Computed values

crystal & system & method & remark & result \\
\hline
methyl-terminated amorphous SiO2 with residual OH (2.8 Si-CH3 and 1.4 OH per nm²), a model of SiOCH & reaction tBuCOOH → O2CtBu* + H* (by O-H scission, opening one of the surface's Si-O bonds; tBuCOOH = pivalic acid), 1.45 nm² cell & HSE06-D3(BJ)//r2SCAN+rVV10 & r2SCAN+rVV10 missed its lab check on barriers; one patch of a glass that a learned potential made; the slab may have a lower form & activation barrier (from the adsorbed state) 1.20 eV; transition-state energy (relative to the separated reactants) 0.28 eV \\
Si0.5Ge0.5(100)-(2×1), with one H on each dimer atom & etch step (*Ge)(*Si)SiF2 + HF(g) + H2O(g) → (*Si)SiF3 + *GeH + H2O(g) (HF breaking the Si-Ge back bond, with H2O as the proton's relay; once the site has reacted with 1 HF), at a site where one Si atom starts bonded to F at 1.60, F at 1.60, Si at 2.35, Ge at 2.38 Å, 1.22 nm² cell & RPBE//r2SCAN+rVV10 & r2SCAN+rVV10 missed its lab check on barriers; a lower path may exist; one random arrangement of the alloy & activation barrier (from the adsorbed state) 1.40 eV; transition-state energy (relative to the separated reactants) 1.18 eV; reverse barrier (from the adsorbed products) 1.39 eV \\
Si(110) surface with each topmost Si atom bonded to one H atom & etch step (*Si)(*SiH)2SiH + H2(g) → (*Si)(*SiH)SiH2 + *SiH2 (H2 breaking the Si-Si chain bond), 1.25 nm² cell & HSE06-D3(BJ)//r2SCAN+rVV10 with a ωB97M-V cluster correction & r2SCAN+rVV10 missed its lab check on barriers & activation barrier (from the adsorbed state) 3.13 eV; transition-state energy (relative to the separated reactants) 3.09 eV; reverse barrier 2.43 eV \\
amorphous Si3N4 with 4.3 NH2 and 4.3 NH per nm², carrying the product of Ru(tmm)(CO)3 → Ru(tmm)(CO)2* + CO & reaction Ru(tmm)(CO)2* + H2 → Ru(tmm)(CO)(H2)* + CO, 1.16 nm² cell & rev-vdW-DF2//r2SCAN+rVV10 & not checked against measurements; a lower path may exist; its edge-sharing tetrahedra may be unusually reactive; one patch of a glass that a learned potential made; the slab has a lower form & activation barrier (from the adsorbed state) 1.97 eV; transition-state energy (relative to the separated reactants) 1.88 eV \\